Simulation summary

revPBE0 gives Cd$_{4}$Zn$_{2}$SeS$_{3}$Te$_{2}$ (C2, No. 5) a minimum optical phonon frequency ω$_{min}$ at the Γ point (imaginary modes negative) of 40.42 cm-1.
PBEsol gives Al3P2As (P-4m2) (at 3 GPa) a minimum optical phonon frequency ω$_{min}$ at the Γ point (imaginary modes negative) of 71.96 cm-1, an average lattice thermal conductivity at 300 K of 33.02 W/(m·K), a lattice thermal conductivity perpendicular to the c axis at 300 K of 38.60 W/(m·K), a κ$_{L}$,c(300 K) of 21.85 W/(m·K) and an average κ$_{L}$ at 300 K (isotopically pure) of 33.02 W/(m·K).